First-principles data

PBEsol ΔSCF on HSE06 geometries run on amorphous HfO2 on amorphous InGaZnO4, O atom (bonded to 1 H at 0.97 Å, 2 Zn at 1.96 to 2.05 Å and 1 Ga at 2.09 Å; bonded to the added H; 1.1 Å into the amorphous InGaZnO4 from the interface) at interstitial H (charge +1; 1.0 Å into the amorphous InGaZnO4 from the interface) in a stack (remark: atoms' shifts narrowly missed their lab check; one small model of the interface) finished: O 1s core-level shift with respect to the mean binding energy in the interior of a-InGaZnO4 without the defect = 1.77 eV, initial-state term of the O 1s XPS chemical shift, measured from the mean peak position within the amorphous InGaZnO4 layer of the model without the defect = 1.01 eV, final-state contribution to the O 1s core-level shift relative to the mean line inside defect-free amorphous InGaZnO4 = 0.76 eV
HSE06 run on beta-Ga2O3 (space group C2/m), Be on Ga's site next to a vacancy of Ga, charge -1, spin 1/2, on the Ga site with 4 O at a mean 1.84 Å and the Ga site with 6 O at a mean 2.00 Å, about C1 symmetry, nucleus: O with 1 O at 1.30 Å and 1 Ga at 2.20 Å, with the most spin (remark: this charge is never the stable one; the ground state is unsure) finished: p-projected spin magnetization within the atom's PAW sphere = 0.425 electrons
optB86b-vdW on r2SCAN geometries run on cubic OsAl (space group No. 221), substitutional In on the Al site (remark: not checked against measurements) finished: solution energy of In relative to bulk In and bulk Al = 2.54 eV
PBEsol on rescaled r2SCAN geometries run on additional O atom in a-Ti47N33O20, in one cell, at the highest saddle of the easiest endless path, with nearby atoms Ti 1.93, Ti 2.00, Ti 2.08, Ti 2.15 Å away, without zero-point energy (remark: not checked against measurements; the glass itself settled at a site, which makes this unsure; a most stable site has a host atom moved to another place, and a lower one may have been missed; an unconverged hop may be higher; exchange with the host's own atoms wasn't searched, and may be easier; for H in metallic glasses such barriers are mostly above the measured ones; a learned potential made the glass) finished: diffusion activation energy = 3.18 eV
ωB97M-V//ωB97X-D3(BJ) run on protolysis reaction HfCl4(g) + (CH3)3CNH2(g) → Hf((CH3)3CNH)Cl3(g) + HCl(g) (remark: this method missed its lab check on transition metals' reaction enthalpies) finished: Δ_rH(298 K) = 60.3 kJ/mol, ΔG_rxn (100 °C, 1 bar) = 64.9 kJ/mol, ΔG_rxn (200 °C, 1 bar) = 66.8 kJ/mol, ΔG_rxn (300 °C, 1 bar) = 68.7 kJ/mol, ΔG_rxn (400 °C, 1 bar) = 70.5 kJ/mol
r2SCAN run on GaN (space group No. 186), ordered Ge-for-Ga substitution (1 per 8 Ga sites), wurtzite-type, uncharged Ga7GeN8 cell in space group P3m1, [0001] tensile loading with all other stresses relaxed to zero (remark: run without spin, though a magnetic state lies lower at the highest stress) finished: elastic strain energy per atom under a tensile strain of 11.9% = 126.6 meV per atom, elastic strain energy per atom under a tensile strain of 12.5% = 137.9 meV per atom, elastic strain energy per atom under a tensile strain of 13.1% = 149.7 meV per atom, elastic strain energy per atom under a tensile strain of 13.8% = 161.2 meV per atom, elastic strain energy per atom under a tensile strain of 14.4% = 172.8 meV per atom, elastic strain energy per atom under a tensile strain of 15% = 184.5 meV per atom
HSE06 run on O at an interstitial site in amorphous In-Zn oxide (In:Zn = 2:1 at. ratio), at a site where it relaxes in charge state 0 to a peroxide ion, with O–In bonds of 2.21 and 2.37 Å on one O and 2.18 and 2.18 Å on the other (remark: a learned potential made the glass; not checked against measurements, and a related check on crystals missed; one site in one model; includes a lasting rearrangement of the glass) finished: (0/2−) thermodynamic transition level above the valence band edge = 1.36 eV
DD-PBE0 on HSE06 geometries run on m-HfO2, Al-Sc pair (Al_Hf–Sc_Hf), charge -1, spin 1/2, about C1 symmetry, nucleus: Hf with 7 O at 2.03 to 2.28 Å, 3.68 Å from the atom with the most spin (remark: this charge is never the stable one; the isotropic part lacks core polarization) finished: isotropic hyperfine coupling constant of ¹⁷⁷Hf = -3.08 MHz, ¹⁷⁷Hf anisotropic hyperfine parameter b (A∥ = a + 2b) = 0.96 MHz
DD-PBE0 on HSE06 geometries run on monoclinic ZrO2 (space group No. 14), Mg-Ta pair (Mg_Zr–Ta_Zr), charge 0, spin 1/2, about C1 symmetry, nucleus: Ta with 7 O at 1.87 to 2.29 Å, part of the defect, 4.26 Å from the atom with the most spin (remark: this charge is never the stable one) finished: spin-up minus spin-down electron count in the atom's Voronoi cell = 0.000 electrons
PBEsol run on a single In adatom on Al(111) (remark: the same calculation in r2SCAN+rVV10 missed its lab check on metal adatoms) finished: adatom binding energy relative to the free atom (negative = bound) = -2.510 eV
HSE06 run on h-BN (space group P63/mmc), O on N's site next to Si on B's site, at the measured lattice, charge -1, spin 1/2, about C1 symmetry, nucleus: B with 3 N at 1.43 to 1.47 Å, 2.87 Å from the atom with the most spin (remark: this charge is never the stable one; in a test radical the isotropic part was over 25% off the all-electron value) finished: isotropic ¹¹B hyperfine coupling constant = 7.42 MHz, axial part b of the boron-11 hyperfine tensor (where A∥ = a + 2b) = 0.77 MHz
binary-encounter-Bethe (BEB) theory on G0W0 levels//ωB97X-D3(BJ) run on gaseous Cu(acac)(CO), name: (acetylacetonato)(carbonyl)copper (remark: not checked against measurements) finished: peak total electron-impact ionisation cross-section = 22.2 Å², incident electron energy at maximum ionization cross section = 90 eV
HSE06 on r2SCAN geometries run on Ge (space group Fd-3m), Au on Ge's site at the 30° Shockley partial, Burgers vector 1/6⟨112⟩, line along ⟨110⟩, glide plane (111), core structure: glide set, with its core atoms paired along the line, one defect per 16.1 Å of line (remark: the same calculation in r2SCAN missed its lab check in Si; an electronic state is unsure) finished: E_b to the dislocation (q = -1, E_b > 0 attractive) = 1.45 eV
RPBE on rescaled r2SCAN geometries run on additional O atom in a-W64B20N16, in one cell, at the most stable site, with nearby atoms W 2.17, W 2.19, W 2.19, W 2.21, N 2.46 Å away, without zero-point energy (remark: not checked against measurements; a learned potential made the glass) finished: solution energy E_sol at the lowest-energy site (per atom, referenced to triplet O2 gas) = -2.31 eV
HSE06 run on orthorhombic Si2CN4 (space group No. 41), substitutional Li on the C site (remark: this charge state isn't settled) finished: Li–N nearest-neighbour bond length for charge 0 = 1.93 Å, Δr(Li) from the lattice site, q = 0 = 2.11 Å, Li–N nearest-neighbour bond length for charge -2 = 1.80 Å, Δr(Li) from the lattice site, q = -2 = 1.06 Å, Li–N nearest-neighbour bond length for charge -3 = 1.89 Å, Δr(Li) from the lattice site, q = -3 = 0.86 Å
PBEsol ΔSCF on r2SCAN geometries run on hexagonal La2O3 (space group No. 164), Hf-vacancy pair (Hf_La–V_O), charge +1, on the O site with 6 La at 2.73 Å, atom: O with 1 Hf at 2.04 Å and 3 La at 2.43 to 2.48 Å, 2.0 Å from the defect (remark: such values missed their lab check) finished: O 1s XPS chemical shift vs. the equivalent site in the defect-free crystal = 0.45 eV, O 1s XPS chemical shift vs. the mean of all oxygen sites in the defect-free crystal = 0.57 eV
HISS + transition-state theory with a kT/h prefactor run on near-interface O vacancy in GeO2/Ge(001), 2.1 Å into the amorphous GeO2 from interface 1, total charge 0, reaction: Ge-Ge + H2O → Ge-OH + H-Ge (remark: one path at one site in one model; r2SCAN's zero-point terms may not suit the hybrids; not checked against measurements) finished: log10(k_forward [s⁻¹]), ZPE included, at 125 °C = -10.4, log10(k_forward [s⁻¹]), ZPE included, at 400 °C = -0.6, log10 of the reverse-reaction rate per second with zero-point vibrational energy correction, 125 °C = -0.8, log10 of the reverse-reaction rate per second with zero-point vibrational energy correction, 400 °C = 5.1
r2SCAN+rVV10 run on Pd5 cluster adsorbed on clean NiAl(110), most stable isomer lying flat on the surface finished: minimum intra-cluster Pd-Pd bond length = 2.76 Å, shortest adsorbate–Al(surface) distance = 2.42 Å, Σq_Bader over the cluster atoms = -3.92 e, total Hirshfeld spin moment of the cluster = 0.0 μ_B, metal–support adhesion energy of the whole cluster, with the free cluster held in its adsorbed shape (positive if bound) = 14.95 eV
HSE06 on r2SCAN geometries run on amorphous multicomponent oxide with In, Ga and Zn cations in a mole ratio of 1:3:6, O atom (bonded to 1 In, 1 Ga and 1 Zn at 1.85 to 2.05 Å), defect-free quenched configuration #6 (remark: such values missed their lab check; a learned potential made the glass) finished: ¹⁷O QCC (C_Q) = 5.39 MHz
PBE0-D3(BJ)//ωB97X-D3(BJ) run on the reactant complex of the gas-phase ligand exchange MoF5 + SiH3N(CH3)2 → Mo(N(CH3)2)F4 + SiH3F, doublet (remark: not checked against measurements) finished: ΔH_298 with respect to the isolated reactants = -118.8 kJ/mol
r2SCAN+rVV10 run on OH-terminated 4H-SiC(0001) (one OH per surface Si), reaction O-H* + Ti(NMe2)4 → O-Ti(NMe2)3* + HNMe2 (first ligand exchange), periodic surface cell, 0.98 nm² (remark: not checked against measurements; on the hexagonally stacked one of this polytype's two terraces) finished: E_ads of the unreacted molecule (negative = bound) = -0.74 eV, overall reaction energy, from separated reactants to separated products = -1.03 eV, reaction energy to the adsorbed product state, referenced to the separated reactants, before desorption = -0.81 eV
r2SCAN run on Pca2₁ Hf0.5Zr0.5O2 with 12.5% Ce on the cation sites, biaxially strained (-2%) (111) film, single Hf14Zr14Ce4O64 SQS, coherent polarization reversal, O-crossing path through Pbcm (cation planes traversed) (remark: the same calculation in r2SCAN+rVV10 missed its lab check; real films switch at far lower fields) finished: intrinsic coercive field from the maximum slope of the switching path, forward = 15.2 MV/cm, homogeneous-switching coercive field from the path's steepest slope, backward = 14.2 MV/cm
ωB97M-V/SMD//B3LYP-D4 run on aqueous-phase peroxyacetic acid oxidation of the Si-H bond in a SiH(GeH3)(OH)-H cluster representing SiGe, explicit solvation by 3 extra waters, 1 molar etchant, oxidation in more than one elementary step (remark: this method missed its lab check) finished: relative Gibbs energy of the pre-reactive complex (25 °C, separated reactants as zero) = 18.4 kJ/mol, Gibbs free energy at 25 °C of adduct intermediate Int1 referenced to the infinitely separated reactants = 66.7 kJ/mol, ΔG(separated reactants → adduct Int2) at 25 °C = 31.6 kJ/mol, Gibbs energy of the third transition state relative to the separated reactants (H-O forms, Si-H breaks, O-O breaks and 3 H transfers, 25 °C) = 105.9 kJ/mol, ΔG(separated reactants → product complex) at 25 °C = -431.0 kJ/mol
r2SCAN run on InAlP2 (P-4m2) with 3.12% of the P sites occupied by Te (6.8×10²⁰ cm⁻³), periodically doped ordered alloy, neutral impurities, r2SCAN cell parameters from before doping, excluding SOC (remark: the same calculation in HSE06 missed its lab check) finished: computed ΔE_g on doping (host-like band edges) = -0.029 eV
r2SCAN run on ZrSiO4 (space group I41/amd), P on Si's site next to a vacancy of Zr, in its lowest form at each charge (remark: not checked against measurements) finished: lowest principal value of the elastic dipole tensor for q = -3, E_F = E_VBM (positive = expansive) = 8.7 eV, intermediate principal double-force moment of the defect (elastic dipole, positive = expansive), charge -3, Fermi level at the top of the valence band = 12.5 eV, largest eigenvalue of the defect force-dipole tensor at charge -3, with the Fermi level at the valence band edge (positive when the defect expands the lattice) = 13.5 eV
r2SCAN run on amorphous In-Ga-Zn oxide (In:Ga:Zn = 10:1:1), H on metal at an O vacancy holding one H (charge +1) (remark: such values missed their lab check, which had only other elements; a learned potential made the glass; some sites aren't minima in HSE06) finished: mean magnitude of the ²H quadrupolar coupling constant C_Q over 21 sites = 0.052 MHz, minimum magnitude of the ²H quadrupolar coupling constant C_Q over 21 sites = 0.024 MHz, ²H C_Q magnitude (max. of 21 sites) = 0.067 MHz, 1σ spread in the magnitude of C_Q(²H) across 21 sites = 0.013 MHz, site-averaged ²H quadrupolar coupling magnitude abs(C_Q) over 13 sites bonded to 2 In = 0.050 MHz, average absolute quadrupolar coupling constant C_Q of H-2, 4 sites bonded to 1 In and 1 Ga = 0.062 MHz
r2SCAN run on In-Ga-O in the amorphous phase (In:Ga at. ratio 2:1), In atom (bonded to 6 O at 2.13 to 2.38 Å), defect-free quenched configuration #3 (remark: such values missed their lab check, which had only other elements; a learned potential made the glass) finished: indium-115 quadrupolar coupling C_Q = -94 MHz, asymmetry parameter of the nuclear quadrupole interaction = 0.43
r2SCAN+rVV10 run on tetragonal MgZnSe2 (space group No. 115), substitutional Ni on the Mg site, alloy with ordered site occupancies finished: number of unpaired electrons in the +1 charge state = 3, number of unpaired electrons in the 0 charge state = 2, number of unpaired electrons in the -1 charge state = 1, μ_Ni in the PAW sphere at defect charge state q = +1 = 1.51 μ_B, μ_Ni in the PAW sphere at defect charge state q = 0 = 1.46 μ_B, μ_Ni in the PAW sphere at defect charge state q = -1 = 0.91 μ_B
transition-state theory on PBEsol with r2SCAN+rVV10's prefactor run on single Ir adatom on monolayer WSe2 (remark: the same calculation in r2SCAN+rVV10 missed its lab check on barriers) finished: k_hop per path along the easiest direction (T = 25 °C) = 3.1e-08 s⁻¹, k_hop per path along the easiest direction (T = 100 °C) = 0.00044 s⁻¹, k_hop per path along the easiest direction (T = 250 °C) = 24 s⁻¹, k_hop per path along the easiest direction (T = 400 °C) = 10000 s⁻¹
PBEsol ΔSCF on HSE06 geometries run on SiO2 over Si3N4, N atom (bonded to 3 Si at 1.77 to 1.81 Å; 4.6 Å from the defect's centre; 5.2 Å into the amorphous Si3N4 from the other interface) at an N vacancy (charge 0; spin moment 1 μB; 6.2 Å into the amorphous Si3N4 from the interface) in a stack (remark: atoms' shifts narrowly missed their lab check; one small model of the interface; the mean of any spin-split line) finished: N 1s core-level shift with respect to the mean binding energy in the interior of a-Si3N4 without the defect = 0.46 eV
r2SCAN run on In-Ga-O in the amorphous phase (In:Ga at. ratio 1:5), O atom (bonded to 1 In and 2 Ga; 2.86 Å from the defect) at an O vacancy holding two H (charge 0; as two H on metals; the missing O was bonded to 1 In and 2 Ga; nearest metals Ga at 1.6 Å, Ga at 2.1 Å, In at 2.4 Å, Ga at 3.2 Å and Ga at 3.6 Å) (remark: not checked against measurements; a learned potential made the glass; with the core hole its sign may differ) finished: initial-state ΔBE(O 1s) vs. the O mean in the defect-free film = -0.25 eV, initial-state O 1s core-level binding energy shift relative to the same atom in the defect-free structure = 0.08 eV
HSE06 run on diamond cubic Si (space group No. 227), In-Pt pair (In_Si–Pt_Si), total magnetic moment 0 μB for q = +1 and 1 μB for q = 0 (remark: such values missed their lab check) finished: luminescence band width at 0 K for capture of a hole by the defect with charge 0 = 0.08 eV